Relaxed structures from a DFT study of the reaction O-Sb(NMe2)2* + H → O-Sb(NMe2)(NMeCH2)* + H2 (hydrogen abstraction by a radical; following O-H* + Sb(NMe2)3 → O-Sb(NMe2)2* + HNMe2; the grafted Sb is bonded to one O of the surface) on α-cristobalite SiO2(101) with 4.9 single silanols per nm²

They can include metastable forms and reference structures, such as a clean host or a free molecule. Learned potentials proposed many of the starting structures, and made any amorphous part.

A slab (C4H27N2O64SbSi32), relaxed in r2SCAN+rVV10 with the first 40 atoms held:
130
Lattice="12.8567 0 0 -2.0524 12.6918 0 0 0 25" pbc="T T F"
H 7.08 2.814 6
H 3.353 5.987 6
H -0.375 9.16 6
H 8.755 12.333 6
H 1.73 0.184 6.474
H 10.859 3.357 6.474
H 7.132 6.53 6.474
H 3.405 9.703 6.474
O 5.86 1.102 7.332
O 2.133 4.275 7.332
O 11.262 7.448 7.332
O 7.535 10.621 7.332
Si 6.589 2.542 7.355
Si 2.862 5.715 7.355
Si -0.866 8.888 7.355
Si 8.264 12.061 7.355
Si 2.254 0.295 7.843
O 9.267 0.518 7.774
Si 11.383 3.467 7.843
O 5.539 3.691 7.774
Si 7.656 6.64 7.843
O 1.812 6.864 7.774
Si 3.929 9.813 7.843
O 10.941 10.037 7.774
O 0 2.816 7.898
O 9.129 5.989 7.898
O 5.402 9.162 7.898
O 1.675 12.335 7.898
Si 5.232 0.017 8.345
O 2.383 1.84 8.29
Si 1.505 3.19 8.345
O 11.512 5.013 8.29
Si 10.634 6.363 8.345
O 7.785 8.186 8.29
Si 6.907 9.536 8.345
O 4.058 11.358 8.29
O 7.806 2.577 8.414
O 4.078 5.75 8.414
O 0.351 8.923 8.414
O 9.481 12.096 8.414
Si 10.774 11.238 8.845
Si 9.109 1.721 8.853
O 10.408 2.68 8.862
Si 5.376 4.891 8.86
O 6.681 5.845 8.864
Si 1.65 8.065 8.854
O 2.954 9.018 8.864
O -0.774 12.186 8.867
O 5.239 0.646 9.839
O 1.518 3.853 9.808
O 10.673 7.004 9.823
O 6.952 10.16 9.827
O 10.509 10.662 10.33
O 8.959 1.153 10.358
O 5.18 4.331 10.367
O 1.454 7.498 10.356
O 0.158 2.121 11.238
O 9.219 5.314 11.208
O 5.501 8.476 11.234
O 1.778 11.644 11.229
Si 4.613 0.372 11.307
Si 0.89 3.569 11.258
Si 9.999 6.732 11.256
Si 6.283 9.897 11.264
O -0.168 4.738 11.621
O 8.969 7.926 11.596
O 5.267 11.104 11.585
O 3.595 1.559 11.715
Si 11.04 10.824 11.844
Si 9.432 1.359 11.896
Si 5.656 4.51 11.908
Si 1.922 7.693 11.895
O -0.348 10.169 11.965
O 7.144 3.921 12.121
O 3.401 7.095 12.13
O 10.914 0.775 12.166
O 9.523 2.924 12.29
O 2.08 3.636 12.337
O 5.762 6.073 12.318
O 2.019 9.247 12.315
Si 1.166 10.622 12.328
O -1.659 12.375 12.272
O 5.792 0.353 12.417
Si 12.476 1.101 12.386
Si 8.686 4.298 12.362
O 11.151 6.742 12.393
Si 4.946 7.463 12.379
O 7.437 9.909 12.398
O 8.379 0.561 12.82
Si 3.34 2.728 12.817
Si -0.385 5.878 12.75
O 0.883 6.878 12.836
Si 8.752 9.04 12.752
O 10.027 10.035 12.835
Si 5.087 12.214 12.756
O 4.644 3.696 12.871
O -0.091 1.78 13.841
O 8.903 5.027 13.811
O 5.14 8.19 13.832
O 1.254 11.358 13.754
H 0.853 1.901 14.059
O 2.842 2.163 14.236
H 9.803 4.974 14.161
O -0.726 5.178 14.184
H 8.691 7.37 14.234
H 6.041 8.173 14.184
O 8.437 8.3 14.169
H 4.933 10.503 14.168
O 4.965 11.467 14.191
H -0.362 4.298 14.335
H 3.132 1.374 14.825
H 2.297 8.361 15.336
H 2.836 10.042 15.293
Sb 0.072 11.348 15.329
H 3.083 12.298 15.327
C 2.3 9.308 15.892
N 3.258 0.271 15.999
C 4.688 0.058 16.209
H 0.109 7.815 16.247
N 0.946 9.753 16.157
H 5.175 1.024 16.377
C 0.12 8.757 16.812
H 2.855 9.149 16.825
H -0.911 9.107 16.904
H 1.573 1.067 16.99
H 2.838 12.113 17.08
C 2.645 0.933 17.153
H 3.089 1.925 17.281
H 0.488 8.538 17.822
H 2.79 0.374 18.087

A slab (C4H27N2O64SbSi32), relaxed in r2SCAN+rVV10 with the first 40 atoms held:
130
Lattice="12.8567 0 0 -2.0524 12.6918 0 0 0 25" pbc="T T F"
H 7.08 2.814 6
H 3.353 5.987 6
H -0.375 9.16 6
H 8.755 12.333 6
H 1.73 0.184 6.474
H 10.859 3.357 6.474
H 7.132 6.53 6.474
H 3.405 9.703 6.474
O 5.86 1.102 7.332
O 2.133 4.275 7.332
O 11.262 7.448 7.332
O 7.535 10.621 7.332
Si 6.589 2.542 7.355
Si 2.862 5.715 7.355
Si -0.866 8.888 7.355
Si 8.264 12.061 7.355
Si 2.254 0.295 7.843
O 9.267 0.518 7.774
Si 11.383 3.467 7.843
O 5.539 3.691 7.774
Si 7.656 6.64 7.843
O 1.812 6.864 7.774
Si 3.929 9.813 7.843
O 10.941 10.037 7.774
O 0 2.816 7.898
O 9.129 5.989 7.898
O 5.402 9.162 7.898
O 1.675 12.335 7.898
Si 5.232 0.017 8.345
O 2.383 1.84 8.29
Si 1.505 3.19 8.345
O 11.512 5.013 8.29
Si 10.634 6.363 8.345
O 7.785 8.186 8.29
Si 6.907 9.536 8.345
O 4.058 11.358 8.29
O 7.806 2.577 8.414
O 4.078 5.75 8.414
O 0.351 8.923 8.414
O 9.481 12.096 8.414
Si 9.102 1.72 8.851
O 10.407 2.673 8.864
Si 5.379 4.893 8.851
O 6.68 5.85 8.862
Si 1.649 8.061 8.855
O 2.951 9.019 8.865
Si 10.781 11.242 8.861
O -0.77 12.191 8.862
O 5.25 0.634 9.831
O 1.541 3.832 9.819
O 10.651 7.014 9.819
O 6.922 10.178 9.824
O 8.876 1.158 10.349
O 1.455 7.463 10.346
O 5.201 4.329 10.354
O 10.598 10.727 10.387
O 0.054 2.176 11.217
O 9.163 5.378 11.236
O 5.398 8.572 11.24
Si 4.563 0.463 11.276
Si 0.852 3.585 11.251
Si 9.968 6.785 11.255
Si 6.223 9.966 11.257
O 1.704 11.75 11.329
O 3.591 1.724 11.525
O -0.173 4.804 11.539
O 8.969 8.01 11.581
O 5.233 11.199 11.578
Si 9.364 1.38 11.877
Si 5.647 4.579 11.89
Si 1.892 7.695 11.889
Si 11.027 10.947 11.939
O 10.832 0.763 12.085
O 9.483 2.95 12.246
O 7.112 3.97 12.184
O 5.769 6.154 12.231
O 3.37 7.114 12.181
O 1.982 9.27 12.213
O -0.367 10.332 12.226
O 5.733 0.49 12.396
Si 12.356 1.206 12.403
O 1.996 3.614 12.393
Si 8.666 4.334 12.38
O 11.127 6.785 12.384
Si 4.916 7.515 12.376
O 7.371 9.957 12.398
Si 1.196 10.664 12.426
O -1.731 12.5 12.376
Si 3.346 2.778 12.736
Si -0.42 5.889 12.714
Si 8.71 9.115 12.739
Si 4.994 12.308 12.737
O 8.319 0.608 12.847
O 4.575 3.836 12.842
O 0.845 6.895 12.84
O 9.955 10.139 12.853
O 12.488 2.024 13.79
O 8.931 5.019 13.84
O 5.164 8.187 13.845
O 1.466 11.221 13.929
O 3.168 1.94 14.082
H -0.613 4.124 14.06
H 9.853 4.997 14.136
O -0.779 5.082 14.087
H 6.083 8.171 14.148
O 8.373 8.36 14.146
O 4.646 11.559 14.145
H 2.393 11.373 14.163
H 8.716 7.466 14.257
H 4.985 10.665 14.265
H 0.29 1.773 14.544
H 1.365 3.989 15.035
H 2.653 5.196 15.003
H -0.499 12.168 14.958
H 10.663 12.332 15.444
C 2.033 4.575 15.665
C -1.161 12.553 15.734
N 1.058 1.319 15.871
Sb 3.099 1.781 16.027
H 1.419 5.245 16.277
N 2.835 3.7 16.497
H 12.03 1.637 16.72
H 4.5 5.006 16.659
H -0.954 12.018 16.671
C 0.224 1.824 16.964
H 0.366 2.896 17.086
C 3.833 4.398 17.285
H 4.447 3.69 17.848
H 0.436 1.331 17.923
H 3.35 5.067 18.007

A slab (C4H27N2O64SbSi32), relaxed in r2SCAN+rVV10 with the first 40 atoms held:
130
Lattice="12.8567 0 0 -2.0524 12.6918 0 0 0 25" pbc="T T F"
H 7.08 2.814 6
H 3.353 5.987 6
H -0.375 9.16 6
H 8.755 12.333 6
H 1.73 0.184 6.474
H 10.859 3.357 6.474
H 7.132 6.53 6.474
H 3.405 9.703 6.474
O 5.86 1.102 7.332
O 2.133 4.275 7.332
O 11.262 7.448 7.332
O 7.535 10.621 7.332
Si 6.589 2.542 7.355
Si 2.862 5.715 7.355
Si -0.866 8.888 7.355
Si 8.264 12.061 7.355
Si 2.254 0.295 7.843
O 9.267 0.518 7.774
Si 11.383 3.467 7.843
O 5.539 3.691 7.774
Si 7.656 6.64 7.843
O 1.812 6.864 7.774
Si 3.929 9.813 7.843
O 10.941 10.037 7.774
O 0 2.816 7.898
O 9.129 5.989 7.898
O 5.402 9.162 7.898
O 1.675 12.335 7.898
Si 5.232 0.017 8.345
O 2.383 1.84 8.29
Si 1.505 3.19 8.345
O 11.512 5.013 8.29
Si 10.634 6.363 8.345
O 7.785 8.186 8.29
Si 6.907 9.536 8.345
O 4.058 11.358 8.29
O 7.806 2.577 8.414
O 4.078 5.75 8.414
O 0.351 8.923 8.414
O 9.481 12.096 8.414
Si 10.772 11.236 8.844
Si 9.106 1.719 8.854
O 10.408 2.675 8.863
Si 5.38 4.894 8.852
O 6.682 5.849 8.863
Si 1.651 8.067 8.856
O 2.955 9.019 8.863
O -0.776 12.187 8.867
O 5.25 0.65 9.834
O 1.52 3.797 9.839
O 10.675 7.005 9.823
O 6.948 10.179 9.82
O 10.5 10.635 10.316
O 8.923 1.148 10.354
O 5.2 4.332 10.355
O 1.466 7.52 10.368
O 9.27 5.286 11.215
O 5.506 8.493 11.219
O 1.759 11.659 11.217
Si 4.6 0.382 11.288
O 0.081 2.14 11.31
Si 0.885 3.546 11.298
Si 10.016 6.722 11.261
Si 6.287 9.913 11.26
O -0.124 4.765 11.635
O 8.964 7.896 11.606
O 5.263 11.106 11.604
O 3.593 1.59 11.666
Si 11.051 10.792 11.824
Si 9.41 1.326 11.89
Si 5.693 4.537 11.885
Si 1.942 7.725 11.905
O -0.334 10.146 11.917
O 10.878 0.697 12.117
O 7.171 3.932 12.111
O 3.419 7.117 12.135
O -1.664 12.347 12.235
O 9.535 2.887 12.296
O 5.797 6.1 12.284
O 2.04 9.279 12.336
Si 1.156 10.638 12.328
O 5.763 0.361 12.415
Si 12.431 1.042 12.395
O 2.056 3.567 12.409
Si 8.72 4.277 12.365
O 11.172 6.756 12.394
Si 4.967 7.48 12.369
O 7.451 9.916 12.384
Si 8.753 9.029 12.744
O 8.351 0.551 12.832
Si 3.398 2.741 12.796
O 4.66 3.748 12.835
Si -0.358 5.906 12.759
O 0.906 6.909 12.847
O 10.046 10.003 12.824
Si 5.049 12.216 12.768
O 1.123 11.383 13.736
O 8.938 4.996 13.817
O 5.181 8.199 13.823
O -0.152 1.639 13.884
H 9.838 4.946 14.166
O -0.704 5.212 14.195
H 6.085 8.176 14.165
O 8.41 8.311 14.167
H 4.915 10.512 14.195
O 4.845 11.475 14.199
O 3.257 2.122 14.283
H 8.702 7.398 14.269
H 0.492 1.144 14.429
H -0.245 4.392 14.406
H 2.489 1.556 14.502
H -1.307 11.235 14.794
H 0.053 9.417 15.008
H 1.38 8.339 15.45
Sb 1.679 12.025 15.495
N 1.77 0.159 15.676
C -1.329 11.824 15.709
C 0.697 9.11 15.831
H 10.541 12.295 15.784
N 1.43 10.236 16.372
H 0.065 8.648 16.601
H -1.217 11.147 16.567
C 1.702 0.97 16.9
H 0.739 1.49 16.947
H 2.492 1.724 16.898
H 3.066 9.077 17.052
C 2.376 9.857 17.404
H 2.974 10.716 17.719
H 1.792 0.367 17.815
H 1.86 9.47 18.291

A slab (C4H27N2O64SbSi32), relaxed in r2SCAN+rVV10 with the first 40 atoms held:
130
Lattice="12.8567 0 0 -2.0524 12.6918 0 0 0 25" pbc="T T F"
H 7.08 2.814 6
H 3.353 5.987 6
H -0.375 9.16 6
H 8.755 12.333 6
H 1.73 0.184 6.474
H 10.859 3.357 6.474
H 7.132 6.53 6.474
H 3.405 9.703 6.474
O 5.86 1.102 7.332
O 2.133 4.275 7.332
O 11.262 7.448 7.332
O 7.535 10.621 7.332
Si 6.589 2.542 7.355
Si 2.862 5.715 7.355
Si -0.866 8.888 7.355
Si 8.264 12.061 7.355
Si 2.254 0.294 7.843
O 9.266 0.518 7.774
Si 11.383 3.467 7.843
O 5.539 3.691 7.774
Si 7.656 6.64 7.843
O 1.812 6.864 7.774
Si 3.929 9.813 7.843
O 10.942 10.037 7.774
O 0 2.816 7.898
O 9.129 5.989 7.898
O 5.402 9.162 7.898
O 1.675 12.335 7.898
Si 5.232 0.017 8.345
O 2.383 1.84 8.29
Si 1.505 3.19 8.345
O 11.512 5.013 8.29
Si 10.634 6.363 8.345
O 7.785 8.186 8.29
Si 6.907 9.536 8.345
O 4.058 11.358 8.29
O 7.806 2.577 8.414
O 4.078 5.75 8.414
O 0.351 8.923 8.414
O 9.48 12.096 8.414
Si 9.108 1.72 8.854
O 10.407 2.678 8.864
Si 5.375 4.89 8.861
O 6.68 5.845 8.864
Si 1.65 8.066 8.856
O 2.956 9.017 8.864
Si 10.777 11.238 8.851
O -0.775 12.191 8.865
O 5.232 0.66 9.829
O 1.524 3.858 9.804
O 10.661 6.997 9.826
O 6.95 10.163 9.826
O 10.554 10.666 10.345
O 8.939 1.151 10.357
O 5.177 4.333 10.369
O 1.45 7.521 10.366
O 0.102 2.156 11.211
Si 0.861 3.59 11.242
O 9.182 5.334 11.229
O 5.49 8.477 11.228
O 1.752 11.662 11.214
Si 4.583 0.393 11.285
Si 9.979 6.745 11.26
Si 6.269 9.899 11.257
O -0.182 4.78 11.575
O 8.966 7.958 11.588
O 5.245 11.103 11.57
O 3.571 1.587 11.68
Si 9.402 1.361 11.896
Si 5.63 4.514 11.918
Si 1.904 7.714 11.91
Si 11.05 10.864 11.873
O 3.383 7.116 12.148
O -0.34 10.234 12.072
O 10.883 0.786 12.17
O 7.114 3.927 12.155
O 9.486 2.927 12.286
O 2.034 3.639 12.341
O 5.735 6.078 12.324
O 2.009 9.266 12.347
O -1.682 12.425 12.264
O 5.776 0.384 12.383
Si 12.441 1.139 12.373
Si 8.66 4.308 12.378
O 11.128 6.754 12.4
Si 4.932 7.474 12.382
O 7.415 9.928 12.398
Si 1.192 10.665 12.372
Si -0.404 5.886 12.737
Si 8.742 9.07 12.745
Si 5.049 12.218 12.729
O 8.354 0.547 12.821
Si 3.299 2.733 12.803
O 0.858 6.894 12.839
O 10.006 10.076 12.835
O 4.605 3.704 12.871
O -0.136 1.846 13.817
O 8.894 5.017 13.833
O 5.152 8.212 13.827
O 1.385 11.451 13.758
H 0.806 1.905 14.069
O -0.742 5.134 14.144
O 2.808 2.123 14.206
H -0.414 4.232 14.247
H 9.803 4.974 14.162
H 8.712 7.411 14.247
H 6.054 8.174 14.173
O 8.416 8.325 14.158
H 4.957 10.512 14.161
O 4.831 11.47 14.16
H 5.685 0.945 14.733
H 3.262 1.403 14.794
H -1.706 11.067 15.092
H -0.722 12.534 15.151
Sb 1.893 11.157 15.638
C 5.323 1.133 15.741
C -1.085 11.695 15.745
N 3.982 0.55 15.911
H 5.252 2.217 15.875
N 0.024 10.948 16.303
H -0.978 9.082 16.404
H 6.056 0.746 16.46
H -1.732 12.089 16.54
C -0.369 9.755 17.025
C 3.427 0.979 17.2
H 3.299 2.065 17.179
H 2.458 0.515 17.374
H 0.51 9.203 17.364
H -0.959 10.015 17.914
H 4.087 0.736 18.044

A slab (C4H27N2O64SbSi32), relaxed in r2SCAN+rVV10 with the first 40 atoms held:
130
Lattice="12.8567 0 0 -2.0524 12.6918 0 0 0 25" pbc="T T F"
H 7.08 2.814 6
H 3.353 5.987 6
H -0.375 9.16 6
H 8.755 12.333 6
H 1.73 0.184 6.474
H 10.859 3.357 6.474
H 7.132 6.53 6.474
H 3.405 9.703 6.474
O 5.86 1.102 7.332
O 2.133 4.275 7.332
O 11.262 7.448 7.332
O 7.535 10.621 7.332
Si 6.589 2.542 7.355
Si 2.862 5.715 7.355
Si -0.866 8.888 7.355
Si 8.264 12.061 7.355
Si 2.254 0.294 7.843
O 9.266 0.518 7.774
Si 11.383 3.467 7.843
O 5.539 3.691 7.774
Si 7.656 6.64 7.843
O 1.812 6.864 7.774
Si 3.929 9.813 7.843
O 10.942 10.037 7.774
O 0 2.816 7.898
O 9.129 5.989 7.898
O 5.402 9.162 7.898
O 1.675 12.335 7.898
Si 5.232 0.017 8.345
O 2.383 1.84 8.29
Si 1.505 3.19 8.345
O 11.512 5.013 8.29
Si 10.634 6.363 8.345
O 7.785 8.186 8.29
Si 6.907 9.536 8.345
O 4.058 11.358 8.29
O 7.806 2.577 8.414
O 4.078 5.75 8.414
O 0.351 8.923 8.414
O 9.48 12.096 8.414
Si 9.108 1.72 8.853
O 10.407 2.678 8.864
Si 5.375 4.89 8.861
O 6.68 5.844 8.865
Si 1.65 8.066 8.855
O 2.956 9.017 8.864
Si 10.777 11.238 8.85
O -0.775 12.191 8.865
O 5.235 0.661 9.829
O 1.521 3.857 9.805
O 10.661 6.996 9.828
O 6.953 10.161 9.827
O 10.552 10.665 10.343
O 8.94 1.151 10.357
O 5.176 4.333 10.369
O 1.451 7.519 10.365
O 0.106 2.153 11.216
Si 0.863 3.587 11.245
O 9.189 5.328 11.231
O 5.498 8.471 11.227
O 1.756 11.659 11.209
Si 4.586 0.39 11.285
Si 9.983 6.741 11.262
Si 6.274 9.895 11.257
O -0.18 4.774 11.586
O 8.966 7.949 11.595
O 5.247 11.097 11.571
O 3.574 1.582 11.682
Si 9.404 1.357 11.897
Si 5.632 4.511 11.917
Si 1.909 7.712 11.907
Si 11.053 10.86 11.869
O 7.117 3.923 12.149
O 3.388 7.113 12.143
O -0.336 10.229 12.061
O 10.886 0.782 12.169
O 9.488 2.921 12.292
O 2.039 3.638 12.341
O 5.739 6.074 12.326
O 2.015 9.264 12.343
O -1.678 12.42 12.263
O 5.779 0.378 12.383
Si 12.445 1.134 12.376
Si 8.662 4.303 12.378
O 11.132 6.752 12.403
Si 4.936 7.471 12.38
O 7.42 9.923 12.4
Si 1.195 10.662 12.365
Si -0.398 5.888 12.742
Si 8.747 9.067 12.748
Si 5.051 12.212 12.729
O 8.357 0.541 12.82
Si 3.303 2.729 12.804
O 0.865 6.894 12.838
O 10.012 10.071 12.833
O 4.608 3.7 12.871
O -0.133 1.837 13.821
O 8.89 5.013 13.833
O 5.151 8.21 13.826
O 1.382 11.448 13.752
H 0.809 1.897 14.07
O 2.81 2.12 14.207
H 9.796 4.965 14.169
O -0.728 5.149 14.159
H 6.054 8.177 14.171
O 8.429 8.331 14.168
H 4.948 10.504 14.158
O 4.833 11.463 14.16
H -0.395 4.25 14.268
H 8.716 7.414 14.255
H 5.676 0.916 14.754
H 3.255 1.395 14.791
H -1.73 11.052 15.086
H -0.735 12.511 15.142
Sb 1.878 11.136 15.633
C -1.1 11.673 15.736
C 5.305 1.111 15.756
N 3.962 0.528 15.916
H 5.232 2.196 15.881
N 0.007 10.916 16.285
H -0.997 9.051 16.365
H 6.03 0.73 16.485
H -1.739 12.07 16.536
C -0.393 9.718 16.996
C 3.396 0.956 17.2
H 3.265 2.042 17.178
H 0.482 9.16 17.336
H 2.427 0.491 17.366
H -0.991 9.971 17.88
H 4.05 0.715 18.049

A slab (C4H26N2O64SbSi32, net moment 1 μB), relaxed in r2SCAN+rVV10 with the first 40 atoms held:
129
Lattice="12.8567 0 0 -2.0524 12.6918 0 0 0 25" pbc="T T F"
H 7.08 2.814 6
H 3.353 5.987 6
H -0.375 9.16 6
H 8.755 12.333 6
H 1.73 0.184 6.474
H 10.859 3.357 6.474
H 7.132 6.53 6.474
H 3.405 9.703 6.474
O 5.86 1.102 7.332
O 2.133 4.275 7.332
O 11.262 7.448 7.332
O 7.535 10.621 7.332
Si 6.589 2.542 7.355
Si 2.862 5.715 7.355
Si -0.866 8.888 7.355
Si 8.264 12.061 7.355
Si 2.254 0.294 7.843
O 9.266 0.518 7.774
Si 11.383 3.467 7.843
O 5.539 3.691 7.774
Si 7.656 6.64 7.843
O 1.812 6.864 7.774
Si 3.929 9.813 7.843
O 10.942 10.037 7.774
O 0 2.816 7.898
O 9.129 5.989 7.898
O 5.402 9.162 7.898
O 1.675 12.335 7.898
Si 5.232 0.017 8.345
O 2.383 1.84 8.29
Si 1.505 3.19 8.345
O 11.512 5.013 8.29
Si 10.634 6.363 8.345
O 7.785 8.186 8.29
Si 6.907 9.536 8.345
O 4.058 11.358 8.29
O 7.806 2.577 8.414
O 4.078 5.75 8.414
O 0.351 8.923 8.414
O 9.48 12.096 8.414
Si 10.776 11.238 8.847
Si 9.109 1.72 8.853
O 10.408 2.679 8.863
Si 5.377 4.892 8.856
O 6.68 5.847 8.864
Si 1.65 8.065 8.853
O 2.953 9.019 8.864
O -0.775 12.189 8.866
O 5.232 0.638 9.839
O 1.524 3.843 9.816
O 10.671 7.009 9.821
O 6.935 10.171 9.827
O 1.457 7.483 10.349
O 10.53 10.658 10.332
O 8.952 1.153 10.358
O 5.19 4.327 10.36
O 0.125 2.141 11.243
O 9.211 5.334 11.213
O 5.46 8.517 11.235
Si 4.593 0.409 11.308
Si 0.875 3.578 11.261
Si 9.993 6.751 11.254
Si 6.262 9.925 11.266
O 1.737 11.694 11.29
O -0.17 4.765 11.603
O 8.965 7.948 11.589
O 5.262 11.142 11.607
O 3.599 1.63 11.669
Si 9.43 1.37 11.892
Si 5.671 4.536 11.894
Si 1.928 7.688 11.885
Si 11.054 10.836 11.85
O -0.34 10.18 11.995
O 7.147 3.93 12.131
O 3.402 7.081 12.133
O 10.902 0.771 12.165
O 9.532 2.938 12.271
O 5.79 6.105 12.27
O 2.038 9.247 12.281
O -1.655 12.392 12.253
O 5.779 0.418 12.41
Si 12.464 1.103 12.386
O 2.043 3.635 12.37
Si 8.692 4.309 12.363
O 11.145 6.763 12.393
Si 4.944 7.475 12.37
O 7.416 9.921 12.401
Si 1.175 10.619 12.371
Si -0.39 5.895 12.742
Si 8.743 9.063 12.743
O 8.37 0.592 12.827
Si 3.349 2.773 12.796
O 0.879 6.894 12.834
O 10.009 10.065 12.823
Si 5.061 12.268 12.758
O 4.634 3.76 12.86
O -0.116 1.771 13.847
O 8.915 5.024 13.817
O 5.152 8.171 13.835
O 1.295 11.25 13.84
H 0.815 1.786 14.125
O 2.924 2.154 14.226
H 9.817 4.968 14.163
O -0.732 5.185 14.17
H 8.721 7.406 14.246
H 6.052 8.129 14.185
O 8.434 8.323 14.163
O 4.852 11.554 14.204
H -0.348 4.315 14.33
H 5.059 10.614 14.257
H -1.251 9.181 14.738
H 3.549 1.622 14.792
H -0.976 10.888 15.104
C -0.966 9.885 15.531
Sb 2.017 10.513 15.544
H 5.427 0.453 15.707
H 0.149 7.467 15.827
N 0.339 9.568 16.077
C 4.474 0.682 16.172
H 11.121 9.836 16.312
N 1.587 12.318 16.441
H 1.68 0.419 16.478
C 0.434 8.21 16.584
H 4.425 1.538 16.84
H 1.454 7.988 16.908
C 0.344 12.597 17.132
H -0.224 8.076 17.451
H -0.105 11.666 17.475
H 2.588 0.546 17.998

A slab (C4H26N2O64SbSi32, net moment 1 μB), relaxed in r2SCAN+rVV10 with the first 40 atoms held:
129
Lattice="12.8567 0 0 -2.0524 12.6918 0 0 0 25" pbc="T T F"
H 7.08 2.814 6
H 3.353 5.987 6
H -0.375 9.16 6
H 8.755 12.333 6
H 1.73 0.184 6.474
H 10.859 3.357 6.474
H 7.132 6.53 6.474
H 3.405 9.703 6.474
O 5.86 1.102 7.332
O 2.133 4.275 7.332
O 11.262 7.448 7.332
O 7.535 10.621 7.332
Si 6.589 2.542 7.355
Si 2.862 5.715 7.355
Si -0.866 8.888 7.355
Si 8.264 12.061 7.355
Si 2.254 0.294 7.843
O 9.266 0.518 7.774
Si 11.383 3.467 7.843
O 5.539 3.691 7.774
Si 7.656 6.64 7.843
O 1.812 6.864 7.774
Si 3.929 9.813 7.843
O 10.942 10.037 7.774
O 0 2.816 7.898
O 9.129 5.989 7.898
O 5.402 9.162 7.898
O 1.675 12.335 7.898
Si 5.232 0.017 8.345
O 2.383 1.84 8.29
Si 1.505 3.19 8.345
O 11.512 5.013 8.29
Si 10.634 6.363 8.345
O 7.785 8.186 8.29
Si 6.907 9.536 8.345
O 4.058 11.358 8.29
O 7.806 2.577 8.414
O 4.078 5.75 8.414
O 0.351 8.923 8.414
O 9.48 12.096 8.414
Si 10.775 11.238 8.847
Si 9.108 1.72 8.852
O 10.408 2.678 8.863
Si 5.377 4.892 8.856
O 6.68 5.847 8.864
Si 1.65 8.065 8.855
O 2.954 9.018 8.864
O -0.775 12.189 8.866
O 5.25 0.643 9.835
O 1.523 3.832 9.822
O 10.67 7.007 9.822
O 6.932 10.167 9.828
O 10.524 10.661 10.332
O 8.944 1.151 10.354
O 5.187 4.327 10.36
O 1.456 7.499 10.358
O 9.215 5.322 11.21
O 5.479 8.492 11.238
O 1.754 11.659 11.233
Si 4.598 0.38 11.289
O 0.126 2.131 11.256
Si 0.882 3.565 11.273
Si 9.994 6.74 11.255
Si 6.267 9.909 11.269
O -0.158 4.754 11.622
O 8.963 7.933 11.592
O 5.256 11.116 11.617
O 3.585 1.584 11.652
Si 9.423 1.362 11.888
Si 5.665 4.517 11.899
Si 1.923 7.695 11.896
Si 11.05 10.83 11.85
O -0.34 10.18 11.982
O 7.147 3.923 12.126
O 3.398 7.088 12.135
O 10.894 0.756 12.15
O 9.53 2.927 12.274
O 5.769 6.081 12.298
O 2.031 9.251 12.313
Si 1.174 10.627 12.348
O -1.662 12.384 12.268
O 5.767 0.387 12.41
Si 12.452 1.093 12.392
O 2.057 3.611 12.377
Si 8.692 4.301 12.361
O 11.147 6.753 12.391
Si 4.943 7.465 12.379
O 7.423 9.914 12.401
Si 8.745 9.05 12.746
O 8.36 0.584 12.82
Si 3.352 2.724 12.783
Si -0.388 5.891 12.752
O 0.879 6.891 12.84
O 10.015 10.049 12.822
Si 5.059 12.251 12.759
O 4.639 3.709 12.851
O 8.914 5.017 13.814
O 5.149 8.176 13.837
O 1.283 11.348 13.778
O -0.159 1.759 13.858
H 0.758 1.753 14.176
O 2.944 2.086 14.21
H 9.815 4.964 14.161
O -0.739 5.191 14.183
H 6.049 8.139 14.189
O 8.433 8.315 14.166
O 4.868 11.55 14.215
H 8.719 7.398 14.252
H 5.005 10.597 14.255
H -0.35 4.327 14.358
H 3.319 1.271 14.593
H -1.29 9.244 14.874
H -0.995 10.984 14.914
C -0.986 10.079 15.521
Sb 2.01 10.765 15.531
H 5.733 0.436 16.147
N 0.325 9.85 16.088
N 3.662 0.047 16.172
H 0.121 7.749 16.233
H 11.113 10.184 16.308
H 4.71 1.833 16.516
H -0.475 12.539 16.505
C 4.838 0.76 16.681
C 2.483 0.356 16.798
C 0.425 8.614 16.838
H 1.452 8.445 17.171
H 2.476 1.071 17.61
H -0.212 8.642 17.731
H 4.99 0.596 17.754
